Ir2Y (No. 194)
functional: DFT (r2SCAN)
rms Fermi velocity: 3.19 10⁵ m/s

Hf5H3 (R-3m)
functional: DFT (r2SCAN)
rms Fermi velocity: 3.84 10⁵ m/s
middle plasma frequency divided by the lowest: 4.0

Mn2MgH (No. 119)
functional: DFT (r2SCAN)
rms Fermi velocity: 5.72 10⁵ m/s
ω_p²(majority spin) − ω_p²(minority spin): 9.7 eV²

Ta2TiSe6 (No. 162)
functional: DFT (r2SCAN)
rms Fermi velocity: 5.31 10⁵ m/s
in-plane ⟨ωp⟩ (r2SCAN): 4.61 eV